Simulation summary

crystal; space group; system; functional; result; measured
In3NPAs; P3m1; -; DFT-PBEsol; average volume per atom 22.7 Å^3/atom; -
In4PAs2Sb; Amm2; +1.6% uniaxial strain along [010]; DFT-r2SCAN; "elastic strain energy 1.714 meV atom⁻¹; applied uniaxial stress (σ > 0 for tension) 1.159 GPa"; -
TaGe2; I4/mmm; -; DFT-PBEsol; "calculated density 11.37 g/cm3; mean distance to the closest neighbouring atom 2.750 angstrom; a 3.360 angstrom; lattice parameter c 8.445 angstrom; mean Ta-site bond distance (CN = 10) 2.768 angstrom"; TaGe2 (CrSi2 type, P6222): density = 11.392 g/cm³ (X-ray density)
Ta3V7Ge6; P-62m; biaxially strained by +1.5% in the (10-10) plane; SevenNet-0 (machine-learned potential); "elastic strain energy 4.759 meV atom⁻¹; mean in-plane normal stress in the tension-positive convention 3.312 GPa"; -
GeSb2Te4; R-3m; -1.5% uniaxial strain along [1-100]; DFT-PBEsol; average volume per atom 28.8 Å^3/atom; -
Bi2FeAlO6; R3; uniaxial [0001] strain of +3%; LDA+U; maximum spin magnetic moment on a single atom 4.188 Bohr magnetons; -
ordered Mg0.5Zn0.5O; P3m1; biaxially strained by -1% in the (0001) plane; DFT-PBE; electron band mass 0.26 m₀; -
HfTiNb2N4; P2/m; biaxially strained by +1.5% in the (001) plane; DFT (LDA); density of states within about 0.2 eV of the Fermi energy 0.399 states/eV per atom; -